Relaxed structures from a DFT study of interstitial Co in Zn4SeS3 (P-43m)

They can include metastable forms and reference structures, such as a clean host or a free molecule. Learned potentials proposed many of the starting structures, and made any amorphous part.

A periodic cell (CoS18Se6Zn24, charge -1), relaxed in r2SCAN with forces of up to 0.11 eV/Å left:
49
Lattice="-5.4591 -5.4591 5.4591 -5.4591 5.4591 5.4591 -5.4591 0 -10.9182" pbc="T T T"
Zn -6.84 -1.374 -9.483
S -8.169 0.035 -8.15
Zn -9.497 -1.4 -6.872
Zn -6.848 1.403 -6.811
S -8.175 -2.73 -5.465
Se -10.89 -5.428 -5.433
Se -10.92 -0.054 -5.448
Se -5.438 -0.01 -5.431
S -8.169 2.733 -5.415
Zn -6.866 -1.414 -4.057
Zn -9.546 1.401 -4.078
Zn -9.504 -4.034 -4.039
Zn -12.323 -1.411 -4.02
S -10.914 -2.732 -2.692
S -13.614 0.022 -2.702
S -8.208 -0.015 -2.749
S -2.711 0.111 -2.709
S -10.896 2.732 -2.717
S -5.493 2.713 -2.72
Zn -3.999 -1.479 -1.489
Zn -6.849 -4.107 -1.373
Zn -14.944 -1.389 -1.375
Zn -9.528 -1.381 -1.385
Zn -6.863 1.35 -1.403
Zn -12.286 1.408 -1.389
Zn -9.512 4.044 -1.391
S -8.188 -2.736 -0.037
Se -10.905 0.013 0.031
Se -5.434 -0.049 -0.042
S -8.205 2.681 -0.031
Zn -9.506 -4.021 1.409
Zn -6.818 -1.458 1.363
Zn -12.311 -1.388 1.422
Zn -4.083 1.368 1.395
Zn -9.47 1.404 1.47
Zn -6.958 3.965 1.478
S -5.424 -2.74 2.732
S -8.227 -0.16 2.697
S -13.654 -0.006 2.742
S -10.967 2.693 2.725
S -5.339 2.753 2.763
Co -7.077 3.473 3.863
Zn -6.923 1.215 4.024
Zn -6.842 -4.013 4.087
Zn -9.561 -1.456 4.103
S -8.189 -2.733 5.502
Se -10.962 -0.064 5.507
S -8.179 2.77 5.595
Zn -9.519 1.354 6.842

A periodic cell (CoS18Se6Zn24, charge -1), relaxed in r2SCAN:
49
Lattice="-5.4591 -5.4591 5.4591 -5.4591 5.4591 5.4591 -5.4591 0 -10.9182" pbc="T T T"
Zn -6.899 1.316 -6.922
S -8.17 -2.721 -5.503
Se -5.451 -0.043 -5.52
S -8.176 2.579 -5.472
Zn -9.72 -4.077 -4.097
Zn -6.859 -1.403 -4.103
Zn -9.554 1.335 -4.097
S -11.005 -2.721 -2.753
S -8.2 -0.041 -2.754
S -2.768 -0.046 -2.799
S -10.929 2.72 -2.812
S -5.453 2.681 -2.743
Zn -9.547 -1.453 -1.454
Zn -12.328 1.394 -1.518
Zn -9.524 3.981 -1.456
Zn -6.887 -4.064 -1.413
Zn -4.062 -1.42 -1.418
Zn -6.877 1.358 -1.416
Zn -14.231 -0.686 -0.628
Se -0.146 -0.026 -0.074
Se -10.836 0.053 -0.076
S -8.217 -2.73 -0.016
Se -5.472 -0.032 -0.023
S -8.181 2.711 -0.032
Co -12.939 0.688 0.881
Zn -9.538 -4.1 1.349
Zn -12.29 -1.525 1.37
Zn -6.899 -1.393 1.375
Zn -9.49 1.4 1.391
Zn -4.163 1.431 1.431
Zn -6.821 3.977 1.411
S -5.517 -2.752 2.691
S -8.21 -0.022 2.729
S -2.786 -0.046 2.67
S -10.927 2.719 2.705
S -13.732 0.044 2.789
S -5.456 2.756 2.761
Zn -6.947 -4.079 3.992
Zn -4.099 -1.438 4.019
Zn -6.829 1.415 3.987
Zn -9.549 -1.407 4.05
S -8.247 -2.765 5.427
Se -10.966 -0.023 5.427
Se -5.499 -0.047 5.418
S -8.228 2.675 5.418
Zn -6.933 -1.41 6.805
Zn -9.584 1.381 6.815
Zn -6.92 4.024 6.801
S -8.217 0.017 8.095

A periodic cell (CoS18Se6Zn24, atomic moments summing to 1.1 μB), relaxed in r2SCAN:
49
Lattice="-5.4591 -5.4591 5.4591 -5.4591 5.4591 5.4591 -5.4591 0 -10.9182" pbc="T T T"
Se -5.442 -0.005 -10.86
S -8.175 -0.005 -8.193
Zn -6.857 1.408 -6.871
S -8.189 -2.718 -5.484
Se -5.444 0.002 -5.49
S -8.172 2.725 -5.455
Zn -6.843 -1.395 -4.094
Zn -9.518 1.392 -4.084
Zn -9.482 -4.015 -4.042
Zn -12.326 4.032 -4.04
S -8.173 -0.008 -2.771
S -10.915 -2.715 -2.735
S -13.635 0.001 -2.728
S -2.822 0.044 -2.74
S -10.917 2.707 -2.744
Zn -6.826 1.374 -1.458
Zn -9.532 4.067 -1.457
Zn -6.844 -4.054 -1.442
Zn -14.936 -1.397 -1.402
Zn -9.498 -1.385 -1.425
Zn -4.079 -1.419 -1.433
Zn -12.312 1.399 -1.401
S -8.228 2.668 -0.109
S -8.154 -2.709 -0.036
Se -10.905 -0.006 -0.019
Se -5.453 0 -0.017
Zn -6.905 3.982 1.186
Zn -9.526 -3.995 1.324
Zn -3.968 1.37 1.313
Zn -12.302 -1.399 1.381
Zn -6.843 -1.379 1.388
Zn -9.507 1.386 1.385
S -10.902 -2.714 2.707
S -5.448 -2.712 2.717
S -13.632 -0.001 2.708
S -8.169 0.014 2.716
S -10.916 2.722 2.684
S -5.355 2.654 2.716
Co -6.579 4.322 3.47
Zn -6.818 -4.069 4.007
Zn -9.487 -1.397 4.036
Zn -6.868 1.455 4.048
Zn -4.072 -1.374 4.053
S -8.139 -2.723 5.423
Se -10.914 0.001 5.409
Se -5.471 0.017 5.442
S -8.227 2.722 5.48
Zn -6.846 -1.387 6.845
Zn -9.55 1.365 6.884

A periodic cell (CoS18Se6Zn24, charge +1, atomic moments summing to 2 μB), relaxed in r2SCAN:
49
Lattice="-5.4591 -5.4591 5.4591 -5.4591 5.4591 5.4591 -5.4591 0 -10.9182" pbc="T T T"
Zn -6.875 1.403 -6.881
S -8.139 -2.711 -5.468
Se -5.459 -0.011 -5.475
S -8.184 2.728 -5.458
Se -10.912 5.454 -5.451
Se -10.894 -0.002 -5.444
Zn -9.519 -4.042 -4.082
Zn -9.533 1.423 -4.062
Zn -6.939 -1.286 -3.968
S -10.906 -2.736 -2.729
S -8.232 0.048 -2.679
S -2.717 0.019 -2.726
S -10.929 2.744 -2.688
S -5.456 2.726 -2.735
Zn -12.417 1.296 -1.502
Zn -9.422 4.159 -1.494
Zn -6.844 -4.047 -1.4
Zn -9.518 -1.42 -1.392
Zn -4.034 -1.383 -1.413
Zn -6.839 1.416 -1.377
S -8.181 -2.735 0
Se -10.911 0.023 -0.006
Se -5.459 -0.014 -0.008
Co -10.929 2.73 -0.003
S -8.223 2.735 0.003
Zn -9.505 -4.066 1.405
Zn -12.302 -1.416 1.387
Zn -6.825 -1.428 1.397
Zn -1.419 -1.383 1.404
Zn -4.071 1.394 1.4
Zn -6.869 4.078 1.413
Zn -9.415 1.301 1.495
S -5.434 -2.743 2.732
S -13.599 0.041 2.674
S -2.732 0.007 2.726
S -10.909 2.738 2.69
S -5.473 2.726 2.716
S -8.127 -0.051 2.782
Zn -4.048 -1.384 4.041
Zn -6.846 -4.053 4.068
Zn -9.519 -1.431 4.077
Zn -6.828 1.412 4.088
Zn -4.082 4.036 4.067
Se -10.928 -0.015 5.44
S -8.195 -2.752 5.466
S -8.188 2.732 5.455
Zn -6.842 -1.43 6.835
Zn -9.537 1.403 6.827
S -8.233 -0.058 8.133

A periodic cell (CoS18Se6Zn24, charge +2, net moment 3 μB), relaxed in HSE06:
49
Lattice="-5.4591 -5.4591 5.4591 -5.4591 5.4591 5.4591 -5.4591 0 -10.9182" pbc="T T T"
S -8.142 -0.05 -8.185
Co -6.814 -1.416 -6.861
Zn -6.823 1.516 -6.869
S -8.15 -2.736 -5.506
Se -5.415 -0.008 -5.469
S -8.169 2.739 -5.457
Zn -9.395 1.294 -4.145
Zn -9.557 -4.163 -3.982
Zn -6.815 -1.418 -3.936
S -10.874 -2.72 -2.763
S -2.704 -0.041 -2.752
S -8.157 -0.01 -2.706
S -10.908 2.721 -2.736
S -5.432 2.699 -2.74
Zn -9.483 -1.425 -1.395
Zn -4.03 -1.423 -1.424
Zn -12.295 1.194 -1.424
Zn -6.797 1.375 -1.388
Zn -9.334 4.04 -1.401
S -8.159 -2.762 -0.032
Se -5.422 -0.055 -0.013
Se -10.856 -0.034 0.011
S -8.133 2.689 0.002
Zn -4.128 1.478 1.285
Zn -12.256 -1.425 1.392
Zn -6.855 -1.418 1.374
Zn -9.472 1.384 1.399
Zn -6.817 4.04 1.39
Zn -9.393 -3.992 1.477
S -5.469 -2.778 2.68
S -13.578 -0.009 2.707
S -8.168 -0.037 2.703
S -10.879 2.692 2.729
S -5.433 2.703 2.731
Zn -6.857 -4.085 4.023
Zn -9.491 -1.412 4.039
Zn -4.222 -1.425 4.029
Zn -6.86 1.37 4.007
Zn -4.035 4.031 4.024
Zn -12.26 1.375 4.071
S -8.153 -2.755 5.43
Se -10.889 -0.043 5.444
S -8.183 2.679 5.415
Se -5.472 0.012 5.46
Zn -6.835 4.032 6.659
Zn -6.85 -1.43 6.827
Zn -9.509 1.37 6.823
S -8.188 -0.047 8.137
Se -10.865 0.009 10.861

A periodic cell (CoS18Se6Zn24, charge +1, net moment 2 μB), relaxed in HSE06:
49
Lattice="-5.4591 -5.4591 5.4591 -5.4591 5.4591 5.4591 -5.4591 0 -10.9182" pbc="T T T"
S -8.184 -0.001 -8.181
Zn -6.874 1.398 -6.843
S -8.186 -2.764 -5.46
Se -10.911 0.003 -5.46
Se -5.466 0.006 -5.461
S -8.186 2.788 -5.46
Zn -6.847 -1.401 -4.052
Zn -9.503 1.399 -4.08
Zn -9.618 -3.952 -3.967
S -10.865 2.791 -2.785
S -10.967 -2.67 -2.675
S -5.454 -2.718 -2.727
S -13.662 0.015 -2.684
S -8.192 0.003 -2.742
S -2.708 -0.007 -2.716
S -5.401 2.665 -2.669
Zn -12.216 1.508 -1.497
Zn -6.838 -4.04 -1.399
Zn -9.505 -1.378 -1.384
Zn -4.05 -1.397 -1.394
Zn -6.869 1.368 -1.372
Zn -9.504 4.095 -1.399
S -8.197 -2.734 -0.007
Se -16.352 0.014 -0.012
Co -13.645 -0.019 -0.005
Se -10.942 0.016 0.007
Se -5.456 -0.02 0.002
S -8.206 2.73 -0.02
Zn -9.489 -4.091 1.395
Zn -6.869 -1.397 1.392
Zn -1.41 -1.379 1.382
Zn -9.523 1.425 1.415
Zn -4.046 1.371 1.373
Zn -6.882 4.07 1.369
Zn -12.195 -1.494 1.512
S -5.462 -2.715 2.724
S -13.632 0.018 2.682
S -8.206 -0.008 2.717
S -5.517 2.666 2.665
Zn -4.182 3.96 3.948
Zn -6.852 -4.032 4.043
Zn -9.496 -1.39 4.088
Zn -4.069 -1.403 4.052
Zn -6.887 1.37 4.065
S -8.171 -2.728 5.476
Se -10.916 0.003 5.459
S -8.182 2.728 5.464
Zn -6.871 -1.367 6.858
Zn -9.537 1.42 6.859

A periodic cell (CoS18Se6Zn24, net moment 1 μB), relaxed in HSE06 with forces of up to 0.16 eV/Å left:
49
Lattice="-5.4591 -5.4591 5.4591 -5.4591 5.4591 5.4591 -5.4591 0 -10.9182" pbc="T T T"
Zn -6.882 1.373 -6.877
S -8.265 -2.815 -5.591
Se -5.503 -0.041 -5.478
S -8.209 2.708 -5.486
Zn -6.962 -1.51 -4.227
Zn -9.524 -4.072 -4.068
Zn -4.117 1.337 -4.05
Zn -9.566 1.395 -4.11
S -10.958 -2.764 -2.763
S -10.934 2.711 -2.75
S -2.737 -0.004 -2.727
S -8.232 0.089 -2.694
S -5.467 2.725 -2.744
Co -7.085 -1.658 -1.882
Zn -12.327 1.342 -1.47
Zn -9.585 -1.433 -1.442
Zn -4.014 -1.42 -1.378
Zn -6.869 1.448 -1.383
Zn -9.543 4.025 -1.404
S -8.229 -2.752 0.022
Se -10.951 -0.028 -0.023
Se -5.478 -0.018 -0.014
S -8.208 2.735 0.021
Zn -12.338 -1.433 1.378
Zn -6.883 -1.419 1.395
Zn -9.514 1.337 1.355
Zn -4.08 1.39 1.397
Zn -6.872 4.063 1.404
S -5.488 -2.762 2.688
S -13.683 -0.052 2.704
S -8.19 -0.018 2.72
S -2.75 -0.015 2.709
S -5.481 2.714 2.719
S -10.81 2.678 2.761
Zn -6.864 -4.073 4.049
Zn -9.536 -1.4 4.04
Zn -4.104 -1.418 3.99
Zn -12.355 1.336 4.014
Zn -4.083 4.047 4.043
Zn -6.87 1.382 4.051
S -8.221 -2.757 5.429
Se -10.947 -0.018 5.44
Se -5.475 -0.042 5.434
Se -5.472 5.443 5.448
S -8.174 2.7 5.479
Zn -6.887 -1.437 6.822
Zn -9.541 1.372 6.831
Zn -6.863 4.055 6.856
S -8.213 -0.047 8.145

A periodic cell (CoS18Se6Zn24, charge -1), relaxed in HSE06 with forces of up to 0.14 eV/Å left:
49
Lattice="-5.4591 -5.4591 5.4591 -5.4591 5.4591 5.4591 -5.4591 0 -10.9182" pbc="T T T"
Zn -6.904 1.365 -6.937
S -8.245 -2.738 -5.577
Se -5.485 -0.015 -5.533
S -8.243 2.679 -5.549
Se -10.785 -5.339 -5.341
Zn -6.935 -1.392 -4.184
Zn -4.075 1.337 -4.116
Zn -9.559 1.401 -4.106
Zn -8.809 -3.466 -3.36
S -11.025 -2.737 -2.788
S -5.408 -2.659 -2.801
S -2.715 0.009 -2.754
S -11.002 2.678 -2.788
S -5.452 2.682 -2.779
S -8.208 0.055 -2.748
Co -7.318 -2.179 -1.858
Zn -9.646 -1.386 -1.474
Zn -12.399 1.362 -1.46
Zn -4.049 -1.385 -1.435
Zn -6.876 1.42 -1.422
Zn -9.602 3.938 -1.422
S -8.27 -2.662 0.044
Se -10.992 -0.003 -0.028
Se -5.482 -0.003 -0.031
S -8.224 2.686 0.007
Zn -12.339 -1.517 1.31
Zn -6.896 -1.39 1.392
Zn -9.58 1.354 1.376
Zn -4.072 1.394 1.376
Zn -6.898 4.011 1.405
S -5.513 -2.754 2.688
S -13.699 -0.257 2.675
S -8.222 0.004 2.727
S -2.76 -0.039 2.666
S -5.478 2.703 2.718
Zn -9.523 -1.453 4.01
Zn -4.113 -1.419 3.988
Zn -12.353 1.088 4.03
Zn -6.783 -4.161 4.1
Zn -6.889 1.397 4.053
Zn -4.169 4.111 4.093
S -8.208 -2.782 5.393
Se -5.494 -0.027 5.422
S -8.208 2.736 5.44
Se -10.897 -0.09 5.478
Zn -6.811 4.117 6.745
Zn -6.925 -1.426 6.797
Zn -9.543 1.413 6.831
S -8.255 -0.041 8.135

A periodic cell (CoS18Se6Zn24, charge -1), relaxed in HSE06:
49
Lattice="-5.4591 -5.4591 5.4591 -5.4591 5.4591 5.4591 -5.4591 0 -10.9182" pbc="T T T"
Zn -6.915 1.36 -6.931
S -8.225 -2.729 -5.598
Se -5.48 -0.008 -5.532
S -8.245 2.681 -5.544
Se -10.801 -5.363 -5.36
Zn -6.925 -1.4 -4.187
Zn -4.07 1.334 -4.097
Zn -9.565 1.401 -4.11
Zn -8.862 -3.487 -3.412
S -11.052 -2.734 -2.779
S -10.993 2.682 -2.785
S -5.454 2.686 -2.774
S -2.702 0.006 -2.749
S -8.207 0.068 -2.75
Co -7.329 -2.167 -1.871
Zn -9.651 -1.398 -1.474
Zn -12.392 1.358 -1.469
Zn -4.027 -1.387 -1.429
Zn -6.878 1.428 -1.421
Zn -9.599 3.943 -1.417
Se -10.993 -0.005 -0.028
Se -5.494 -0.017 -0.033
S -8.218 2.693 0.008
S -8.274 -2.658 0.073
Zn -12.339 -1.515 1.312
Zn -6.897 -1.395 1.415
Zn -9.566 1.349 1.375
Zn -4.083 1.39 1.371
Zn -6.89 4.015 1.402
S -5.503 -2.754 2.693
S -13.694 -0.244 2.683
S -8.218 0.007 2.736
S -2.768 -0.036 2.662
S -5.484 2.699 2.718
S -10.833 2.806 2.659
Zn -9.523 -1.453 4.011
Zn -4.111 -1.413 3.988
Zn -12.351 1.098 4.027
Zn -6.782 -4.154 4.1
Zn -6.887 1.398 4.057
Zn -4.166 4.104 4.084
S -8.213 -2.787 5.394
Se -5.495 -0.033 5.425
S -8.198 2.732 5.446
Se -10.896 -0.087 5.47
Zn -6.935 -1.424 6.793
Zn -9.543 1.414 6.828
Zn -6.812 4.114 6.756
S -8.257 -0.038 8.132

A periodic cell (CoS18Se6Zn24, charge +3), relaxed in HSE06 with forces of up to 0.13 eV/Å left:
49
Lattice="-5.4591 -5.4591 5.4591 -5.4591 5.4591 5.4591 -5.4591 0 -10.9182" pbc="T T T"
S -8.174 -0.005 -8.151
Zn -6.889 1.423 -6.831
S -8.188 -2.943 -5.461
Se -5.483 0.005 -5.477
S -8.185 2.983 -5.463
Se -10.894 0.005 -5.441
Zn -9.489 1.421 -4.089
Zn -6.831 -1.422 -4.041
Zn -12.336 -1.344 -4.031
Zn -9.69 -3.886 -3.886
S -8.203 0 -2.769
S -10.824 2.838 -2.84
S -5.441 -2.702 -2.725
S -2.673 -0.019 -2.688
S -11.008 -2.623 -2.623
S -5.345 2.602 -2.621
S -13.685 0.022 -2.504
Zn -12.143 1.579 -1.575
Zn -6.803 -4.005 -1.401
Zn -9.503 -1.362 -1.384
Zn -4.028 -1.399 -1.374
Zn -6.872 1.341 -1.363
Zn -9.501 4.118 -1.428
S -8.238 2.728 -0.059
S -8.22 -2.746 -0.029
Se -16.212 0.021 -0.015
Co -13.646 -0.007 -0.005
Se -11.082 0.021 0.006
Se -5.457 -0.038 0.001
Zn -9.461 -4.132 1.4
Zn -6.889 -1.398 1.374
Zn -1.413 -1.36 1.384
Zn -4.041 1.341 1.362
Zn -9.532 1.457 1.424
Zn -6.912 4.058 1.351
Zn -12.092 -1.57 1.587
S -13.607 0.023 2.506
S -5.572 2.601 2.616
S -5.473 -2.701 2.721
S -8.242 -0.018 2.687
Zn -4.288 3.885 3.874
Zn -6.842 -4.001 4.033
Zn -4.087 -1.424 4.044
Zn -9.465 -1.401 4.105
Zn -6.913 1.33 4.059
S -8.14 -2.73 5.513
Se -10.917 -0.008 5.458
S -8.154 2.716 5.488
Zn -9.573 1.453 6.858

A periodic cell (CoS18Se6Zn24, charge -3), relaxed in HSE06 with forces of up to 0.12 eV/Å left:
49
Lattice="-5.4591 -5.4591 5.4591 -5.4591 5.4591 5.4591 -5.4591 0 -10.9182" pbc="T T T"
Zn -6.802 1.201 -6.932
Se -5.325 -0.189 -5.641
S -8.255 2.369 -5.616
S -8.221 -2.624 -5.529
Zn -9.674 -3.915 -4.211
Zn -4.04 1.246 -4.198
Zn -6.806 -1.334 -4.14
Zn -9.592 1.311 -4.058
Zn -7.254 3.551 -3.742
S -11.069 -2.693 -2.758
S -8.245 -0.13 -2.767
S -2.701 -0.036 -2.751
S -11.034 2.687 -2.814
S -5.455 -2.688 -2.736
Zn -9.03 3.668 -1.923
Zn -7.268 1.82 -1.814
Zn -6.85 -3.938 -1.373
Zn -9.562 -1.514 -1.433
Zn -4.117 -1.307 -1.373
Zn -12.358 1.382 -1.385
Zn -14.095 -0.8 -0.485
Se -10.824 0.035 -0.054
Se -0.067 -0.011 -0.073
Se -5.608 0.114 -0.134
S -8.187 -2.686 0.051
S -8.178 2.732 0.193
Co -12.746 0.357 1.09
Zn -6.847 -1.295 1.356
Zn -9.518 1.389 1.444
Zn -4.225 1.392 1.375
Zn -6.767 3.972 1.493
S -2.789 -0.047 2.595
S -10.694 -2.858 2.664
S -5.504 -2.718 2.677
S -8.187 -0.002 2.767
S -5.369 2.765 2.818
S -13.92 0.454 2.872
Zn -6.911 -4.044 4.019
Zn -9.524 -1.438 4.024
Zn -4.112 -1.346 3.986
Zn -6.822 1.457 3.991
Se -5.574 -0.066 5.433
Se -10.964 -0.029 5.408
S -8.262 2.707 5.391
S -8.245 -2.766 5.458
Zn -9.576 1.378 6.815
Zn -6.906 4.018 6.77
Zn -7.012 -1.383 6.867
S -8.271 0.031 8.176

A periodic cell (CoS18Se6Zn24, charge -2, net moment 1 μB), relaxed in HSE06 with forces of up to 0.17 eV/Å left:
49
Lattice="-5.4591 -5.4591 5.4591 -5.4591 5.4591 5.4591 -5.4591 0 -10.9182" pbc="T T T"
Zn -6.928 1.318 -6.913
S -8.235 -2.781 -5.701
S -8.252 2.667 -5.562
Se -5.504 -0.049 -5.483
Se -10.803 -5.359 -5.362
Zn -6.999 -1.504 -4.161
Zn -4.059 1.332 -4.097
Zn -9.53 1.408 -4.08
Zn -8.816 -3.395 -3.369
S -11.159 -2.78 -2.809
S -10.997 2.66 -2.78
S -2.677 0.018 -2.729
S -8.165 0.146 -2.714
Co -7.348 -2.113 -1.885
Zn -9.63 -1.5 -1.563
Zn -12.38 1.303 -1.495
Zn -3.973 -1.374 -1.397
Zn -6.861 1.489 -1.409
Zn -9.606 3.92 -1.396
Se -10.95 -0.047 -0.059
Se -5.489 -0.009 -0.032
S -8.212 2.702 0.044
S -8.237 -2.648 0.159
Zn -12.331 -1.533 1.295
Zn -9.575 1.351 1.386
Zn -4.091 1.406 1.359
Zn -6.882 4.04 1.402
Zn -6.887 -1.368 1.451
S -13.741 -0.333 2.64
S -2.791 -0.032 2.643
S -10.888 -2.758 2.679
S -5.497 -2.745 2.694
S -5.483 2.715 2.724
S -10.743 2.808 2.724
S -8.198 0.033 2.763
Zn -12.459 1.121 3.928
Zn -9.538 -1.415 4.002
Zn -4.098 -1.417 3.973
Zn -6.776 -4.13 4.104
Zn -6.863 1.407 4.087
Zn -4.154 4.108 4.086
S -8.239 -2.77 5.37
Se -10.952 -0.042 5.418
Se -5.472 -0.04 5.442
S -8.165 2.741 5.483
Zn -6.965 -1.429 6.782
Zn -9.576 1.418 6.799
Zn -6.792 4.121 6.791
S -8.291 -0.039 8.093

A periodic cell (CoS18Se6Zn24, charge -1, net moment 2 μB), relaxed in HSE06 with forces of up to 0.12 eV/Å left:
49
Lattice="-5.4591 -5.4591 5.4591 -5.4591 5.4591 5.4591 -5.4591 0 -10.9182" pbc="T T T"
Zn -6.915 1.337 -6.939
S -8.239 -2.772 -5.658
S -8.243 2.654 -5.561
Se -5.461 -0.015 -5.52
Se -10.799 -5.354 -5.353
Zn -6.942 -1.448 -4.279
Zn -9.573 1.402 -4.122
Zn -4.08 1.331 -4.045
Zn -8.789 -3.419 -3.377
S -11.068 -2.757 -2.79
S -11.006 2.639 -2.775
S -5.451 2.693 -2.761
S -2.669 0.026 -2.733
S -8.205 0.102 -2.732
Co -7.279 -1.992 -1.935
Zn -9.68 -1.456 -1.458
Zn -12.402 1.3 -1.494
Zn -3.935 -1.359 -1.376
Zn -6.872 1.453 -1.404
Zn -9.608 3.884 -1.407
Se -10.984 -0.017 -0.008
Se -5.495 -0.029 -0.031
S -8.21 2.691 0.035
S -8.228 -2.684 0.132
Zn -12.349 -1.549 1.311
Zn -9.54 1.342 1.386
Zn -4.093 1.401 1.366
Zn -6.872 4.05 1.387
Zn -6.878 -1.382 1.464
S -13.777 -0.344 2.627
S -2.775 -0.032 2.643
S -5.487 -2.756 2.695
S -5.486 2.72 2.712
S -8.21 0.011 2.761
S -10.729 2.798 2.75
Zn -12.548 1.117 3.916
Zn -9.555 -1.414 4.029
Zn -4.097 -1.411 3.967
Zn -6.775 -4.124 4.119
Zn -6.87 1.407 4.065
Zn -4.167 4.102 4.094
S -8.239 -2.766 5.39
Se -10.984 -0.004 5.393
Se -5.488 -0.049 5.42
S -8.159 2.728 5.482
Zn -6.941 -1.434 6.795
Zn -9.57 1.403 6.797
Zn -6.785 4.113 6.784
S -8.29 -0.057 8.102

A periodic cell (CoS18Se6Zn24, charge +2, net moment 3 μB), relaxed in DD-RSH-CAM:
49
Lattice="-5.4591 -5.4591 5.4591 -5.4591 5.4591 5.4591 -5.4591 0 -10.9182" pbc="T T T"
S -8.151 -0.041 -8.2
Zn -6.821 1.537 -6.871
Co -6.799 -1.393 -6.849
S -8.161 -2.74 -5.501
Se -5.401 0.009 -5.452
S -8.17 2.749 -5.455
Se -10.923 0.013 -5.449
Zn -9.41 1.319 -4.131
Zn -9.542 -4.14 -3.997
Zn -6.815 -1.414 -3.916
S -10.872 -2.709 -2.768
S -8.168 -0.001 -2.708
S -2.703 -0.046 -2.75
S -10.905 2.717 -2.744
S -5.429 2.695 -2.732
Zn -9.479 -1.425 -1.394
Zn -4.038 -1.42 -1.426
Zn -12.301 1.175 -1.428
Zn -6.795 1.369 -1.386
Zn -9.318 4.041 -1.394
Se -16.318 0.015 -0.055
S -8.157 -2.765 -0.033
Se -10.864 -0.041 0.008
Se -5.418 -0.047 -0.005
S -8.128 2.683 0.011
Zn -4.108 1.462 1.305
Zn -12.254 -1.428 1.402
Zn -6.856 -1.415 1.365
Zn -9.473 1.374 1.396
Zn -6.811 4.041 1.392
Zn -9.397 -3.999 1.473
S -5.477 -2.783 2.67
S -13.58 -0.004 2.701
S -8.165 -0.038 2.705
S -10.874 2.681 2.727
S -5.438 2.693 2.727
Zn -6.858 -4.091 4.021
Zn -9.488 -1.413 4.041
Zn -4.243 -1.426 4.023
Zn -6.857 1.363 4.01
Zn -4.046 4.024 4.022
Zn -12.259 1.369 4.073
S -8.154 -2.762 5.426
Se -10.884 -0.042 5.445
S -8.194 2.673 5.404
Zn -6.838 4.032 6.632
Zn -6.854 -1.433 6.816
Zn -9.508 1.368 6.825
S -8.194 -0.061 8.136

A periodic cell (CoS18Se6Zn24, charge +1, net moment 2 μB), relaxed in DD-RSH-CAM with forces of up to 0.11 eV/Å left:
49
Lattice="-5.4591 -5.4591 5.4591 -5.4591 5.4591 5.4591 -5.4591 0 -10.9182" pbc="T T T"
S -8.184 -0.002 -8.178
Zn -6.879 1.399 -6.837
S -8.186 -2.773 -5.46
Se -10.909 0.002 -5.46
Se -5.468 0.005 -5.461
S -8.186 2.798 -5.46
Zn -6.849 -1.404 -4.056
Zn -9.498 1.399 -4.086
Zn -9.63 -3.943 -3.957
S -10.852 2.804 -2.799
S -10.98 -2.656 -2.662
S -5.456 -2.719 -2.728
S -13.664 0.018 -2.676
S -8.192 0.002 -2.745
S -2.706 -0.009 -2.713
S -5.39 2.652 -2.658
Zn -12.204 1.518 -1.507
Zn -6.84 -4.043 -1.401
Zn -9.505 -1.371 -1.379
Zn -4.05 -1.4 -1.393
Zn -6.87 1.364 -1.37
Zn -9.499 4.103 -1.4
S -8.197 -2.735 -0.009
Se -16.347 0.017 -0.013
Co -13.645 -0.016 -0.004
Se -10.946 0.018 0.009
Se -5.456 -0.024 0.001
S -8.209 2.729 -0.023
Zn -9.485 -4.096 1.394
Zn -6.869 -1.4 1.392
Zn -1.41 -1.373 1.377
Zn -9.524 1.424 1.413
Zn -4.045 1.366 1.37
Zn -6.885 4.07 1.365
Zn -12.185 -1.502 1.52
S -5.46 -2.716 2.725
S -13.63 0.021 2.674
S -8.209 -0.01 2.714
S -5.529 2.654 2.654
Zn -4.192 3.952 3.939
Zn -6.85 -4.033 4.045
Zn -9.493 -1.389 4.092
Zn -4.066 -1.406 4.056
Zn -6.891 1.365 4.066
S -8.167 -2.728 5.479
Se -10.917 0.004 5.46
S -8.181 2.726 5.466
Zn -6.876 -1.359 6.86
Zn -9.536 1.417 6.86

A periodic cell (CoS18Se6Zn24, charge -1), relaxed in DD-RSH-CAM:
49
Lattice="-5.4591 -5.4591 5.4591 -5.4591 5.4591 5.4591 -5.4591 0 -10.9182" pbc="T T T"
Zn -6.904 1.343 -6.961
S -8.226 -2.748 -5.58
S -8.252 2.649 -5.585
Se -5.461 -0.001 -5.538
Se -10.767 -5.336 -5.333
Zn -6.898 -1.424 -4.208
Zn -4.076 1.314 -4.055
Zn -9.567 1.407 -4.115
Zn -8.781 -3.435 -3.326
S -11.047 -2.745 -2.807
S -8.208 0.048 -2.757
S -11.019 2.64 -2.773
S -5.46 2.678 -2.77
S -2.657 0.025 -2.742
Co -7.254 -2.021 -1.769
Zn -9.677 -1.427 -1.462
Zn -12.426 1.321 -1.467
Zn -3.95 -1.376 -1.422
Zn -6.889 1.433 -1.431
Zn -9.614 3.889 -1.405
Se -5.517 -0.066 -0.059
Se -10.998 -0.012 -0.012
S -8.207 2.68 0.015
S -8.277 -2.644 0.166
Zn -12.348 -1.565 1.29
Zn -4.105 1.374 1.348
Zn -9.541 1.335 1.37
Zn -6.871 4.048 1.367
Zn -6.89 -1.389 1.492
S -13.768 -0.352 2.618
S -2.775 -0.042 2.64
S -10.75 2.838 2.648
S -5.478 -2.755 2.717
S -5.485 2.708 2.69
S -8.224 0.018 2.77
Zn -12.495 1.126 3.874
Zn -9.565 -1.427 4.026
Zn -4.084 -1.41 4.005
Zn -6.761 -4.134 4.13
Zn -6.871 1.417 4.059
Zn -4.179 4.105 4.083
S -8.241 -2.78 5.387
Se -10.975 0.009 5.39
Se -5.497 -0.034 5.423
S -8.172 2.737 5.467
Zn -6.948 -1.429 6.789
Zn -9.569 1.414 6.796
Zn -6.78 4.121 6.77
S -8.292 -0.047 8.109
